First-principles data

According to SOGGA, Sc4SeS3 (Cmmm) has a density of states within about 0.4 eV of the Fermi level of 0.495 states/eV per atom.
According to HSE06, In$_{3}$PtMg$_{12}$ (P4/mmm) has a density of states within about 0.4 eV of the Fermi level of 0.367 states/eV per atom.
According to r2SCAN0, niobium on the tungsten site (NbW) (next to 6 Se) in MoW$_{3}$Se$_{3}$Te$_{5}$ (P3m1) (sublattice concentration 1/9) (remark: doubtful) has a net spin moment of the cell of 0.333 μB and a largest spin moment on one atom of 0.060 μB.
According to SevenNet-l3i5 (machine-learned potential), a neutral gold vacancy defect (VAu) in AuCo$_{2}$S$_{4}$ (I4$_{1}$/amd) (28-atom supercell, elemental reference states) has a defect formation energy of 1.14 eV.
At the PBEsol level, lead on the iron site (PbFe) in L10 FeNi (sublattice concentration 1/16) shows a substitution energy of 1.65 eV.
At the HSE06 level, RhWNb$_{6}$ (100) (I4/mmm) (9.1 Å thick film) (remark: doubtful: it includes the strain energy of another functional's geometry) shows a surface energy of 2.60 J/m².
At the r2SCAN+rVV10 level, a neutral interstitial carbon atom (C$_\text{i}$) in Y$_{8}$SbTe$_{4}$Se$_{3}$ (R$\bar{3}$m) (32-atom supercell, elemental reference states) (remark: doubtful: it includes the strain energy of another functional's geometry) shows a defect formation energy of 1.67 eV.
According to r2SCAN, SrPO$_{3}$F (P2$_{1}$/c) has a volume of 13.6 Å³ per atom.
According to BEEF-vdW, Mn substituting for Pt in PtAu2Zn (I-4m2) (1 in 8) has a density of states within about 0.4 eV of the Fermi level of 0.302 states/eV per atom, a spin polarisation near the Fermi level of -15.30 %, a net spin moment of the cell of 4.124 μB and a largest spin moment on one atom of 3.893 μB.
At the PBEsol level, AuPd$_{2}$Si$_{4}$ (11$\bar{2}$0) (R$\bar{3}$m) (9.7 Å thick film) shows a surface energy of 1.02 J/m².
According to r2SCAN, FeTlSe$_{2}$ (C2/m) (remark: not the ground state; doubtful) has a density of states within about 0.2 eV of the Fermi level of 0.615 states/eV per atom.
At the r2SCAN+rVV10 level, a neutral scandium vacancy defect (VSc) in CrSc$_{2}$SbO$_{8}$ (Cmmm) (24-atom supercell, elemental reference states) shows a defect formation energy of 14.04 eV.
At the TM level, Al$_{4}$CrMn$_{3}$B$_{4}$ (Cm) shows a density of states within about 0.4 eV of the Fermi level of 0.507 states/eV per atom.
According to r2SCAN+rVV10, tin on the nickel site (SnNi) in hexagonal Ni$_{3}$N (sublattice concentration 1/18) has a density of states within about 0.4 eV of the Fermi level of 0.526 states/eV per atom.
At the r2SCAN level, IrCs$_{2}$OCl$_{5}$ (001) (Cmcm) (8.6 Å thick film) shows a surface energy of 0.11 J/m².
According to r2SCAN, a neutral Y vacancy (site 2 of 3) in Y5RuIn4 (P4/mmm) (40-atom cell) has a largest shift of a host atom of 0.314 Å.